Task: estimate the PBEsol result for Mg₂Cd₄Se₃Te₃ (P3m1).
Answer: a-axis lattice constant 4.429 Å, unit cell dimension c 21.66 Å, mass per unit volume 5.046 g/cc and mean nearest-neighbour (NN) spacing 2.674 Å